{"formula": "In2Ga2BAs5", "sg": "I-4m2", "case": "Si substituting for B, 1 in 5", "xc": "DFT (r2SCAN)", "unit-cell parameter a [Å]": 4.008, "unit-cell parameter c [Å]": 29.03, "⟨d⟩ from the doped site to its 4 NNs [Å]": 2.522, "change in average atomic volume [%]": 1.770}
{"formula": "stibioclaudetite (SbAsO3)", "case": "antimony-site lead (Pb_Sb), 1 in every 8 substituted", "xc": "r2SCAN+rVV10", "total spin magnetic moment of the cell [μ_B]": 1, "max. atomic spin moment m_s [μ_B]": 0.160}
{"formula": "hexagonal AgAlO2 (10-10) surface", "sg": "P63/mmc, no. 194", "case": "t_film = 7.5 Å", "xc": "AM05", "VBM depth below vacuum [eV]": 5.20}
{"formula": "monoclinic In4Al3P4As3", "sg": "Cm, no. 8", "xc": "DFT (PBEsol)", "computed largest eigenvalue gap in the neighborhood of the Fermi level [eV]": 0.761, "computed HOMO-LUMO gap [eV]": 0.761}
{"formula": "rhombohedral ThCdNAs", "sg": "R-3m, no. 166", "case": "neutral cadmium antisite on the thorium site (Cd_Th), relative to the pure elements, supercell of 32 atoms", "xc": "r2SCAN+rVV10", "ΔE_f [eV]": 7.61}
{"formula": "La4SnPTe2", "sg": "P2/m", "case": "neutral P-on-Te antisite (site 2 of 2), 32-atom cell", "xc": "DFT (r2SCAN)", "near-Fermi-level density of states (DOS, window half-width ≈ 0.4 eV) [states/eV per atom]": 0.318}
{"formula": "monoclinic Ge2SSe", "sg": "P21/c, no. 14", "xc": "rev-vdW-DF2", "unit-cell parameter a [Å]": 7.573, "lattice parameter b [Å]": 4.331, "unit-cell parameter c [Å]": 10.81, "mass per unit volume [g/cm³]": 4.801, "mean NN distance [Å]": 2.494, "∠(a, c) of the conventional cell [deg]": 90.02}
{"formula": "tetragonal MgAu2Bi (110) surface", "sg": "P4/mmm, no. 123", "case": "t_film = 12.1 Å", "xc": "DFT (PBEsol)", "remark": "doubtful", "near-Fermi-level density of states (DOS, window half-width ≈ 0.2 eV) [states/eV per atom]": 0.320}
{"formula": "Pt3Se4Te2", "case": "platinum-site vanadium (next to 3 Se and 3 Te) in a sheet, 1 in every 9 substituted", "xc": "MS2", "total spin magnetic moment of the cell [μ_B]": 1, "max. atomic spin moment m_s [μ_B]": 1.385}
{"formula": "hexagonal VSn (10-11) surface", "sg": "P6/mmm, no. 191", "case": "t_film = 7.6 Å", "xc": "r2SCAN+SOC", "work function Φ [eV]": 4.49}
{"formula": "monoclinic GeSeTe", "sg": "C2/m, no. 12", "case": "two-dimensional structure, 1L nanosheet", "xc": "vdW-DF3-opt2", "remark": "doubtful: it includes the strain energy of another functional's geometry", "formation energy per atom [eV atom⁻¹]": 0.00}
{"formula": "tetragonal MgSc2Fe (110) surface", "sg": "P4/mmm, no. 123", "case": "t_film = 4.4 Å", "xc": "PBEsol+DMFT", "highest long-lived on-site d-electron moment in the paramagnetic (PM) phase [μ_B]": 0.963, "maximum equal-time d-shell moment [μ_B]": 1.965, "effective mass enhancement": 1.658}
{"formula": "tetragonal Cs2GeF2Cl4", "sg": "I4/mmm, no. 139", "xc": "DFT (r2SCAN)", "V/N [Å³ per atom]": 28.4}
{"formula": "trigonal TiV3C2P2", "sg": "P3m1, no. 156", "case": "neutral nitrogen interstitial defect (N_i), 32 atoms per supercell", "xc": "DFT (r2SCAN)", "maximum host-atom displacement Δr_max [Å]": 0.281}
{"formula": "Al5As3Sb2", "sg": "Imm2", "case": "(100) surface, 8.3 Å film", "xc": "DFT (r2SCAN)", "surface formation energy [J m-2]": 0.72}
{"formula": "cubic Cs2LuAgF6 (110) surface", "sg": "Fm-3m, no. 225", "case": "t_film = 9.7 Å", "xc": "N12-SX", "computed minimum direct band gap [eV]": 3.861}